According to B3LYP-D4/C-PCM with 12 explicit outer waters, [WOF(OH)4]2− in water (doublet state, octahedral geometry) has a mean bond length from W to F of 2.165 Å, a mean bond length from W to oxo of 1.745 Å, a mean bond length from W to hydroxide of 2.032 Å, a number of hydrogen bonds donated to the outer waters of 3 and a number of hydrogen bonds accepted from the outer waters of 9.